compound	system	theory	remark	solute binding energy relative to a substitutional site in bulk CuAl$_{2}$, negative if bound [eV]
CuAl$_{2}$ (θ phase) (211) twin boundary with Al on Cu sites	replacing Cu at a distance of 2.8 Å from the grain-boundary plane, 0.74 nm² per antisite atom	DFT-r2SCAN	not checked against measurements	0.19